Calculated properties

Cu transport along the Σ7 symmetric tilt grain boundary of fcc Au (boundary plane (321), tilt axis [-111]) / PBEsol (remark: the same calculation in r2SCAN missed its lab check) / ΔE_sub of Cu relative to the most stable Cu state there 0.00 eV / relative energy of the substitutional Cu–vacancy pair on Au sites, referenced to the most stable Cu state there 0.38 eV / Cu interstitial(cy) energy relative to the Cu ground-state configuration there 0.16 eV
Cu diffusion along the [1-100] symmetric tilt boundary with a (11-21) boundary plane in hcp Ru / r2SCAN (remark: this method missed its lab check) / ΔE_sub of Cu relative to the most stable Cu state there 0.00 eV / relative energy of the substitutional Cu–vacancy pair on Ru sites, referenced to the most stable Cu state there 1.79 eV
Cu diffusion along the Σ3 (111)[1-10] symmetric tilt grain boundary in fcc Al / PBEsol (remark: the same calculation in r2SCAN missed its lab check) / ΔE_sub of Cu relative to the most stable Cu state there 0.00 eV / relative energy of the substitutional Cu–vacancy pair on Al sites, referenced to the most stable Cu state there 0.68 eV / Cu interstitial(cy) energy relative to the Cu ground-state configuration there 1.28 eV